First-principles data

[vdW-DF2] rock-salt HfC, (001) facet, film thickness 9.2 Å: WF = 3.96 eV [measured: HfC (Fm-3m): work function = 3.47 eV (298 K)]
[vdW-DF-C09] InVSe4 (space group Pmn21), free-standing 2D crystal, 2L (remark: doubtful): WF = 5.46 eV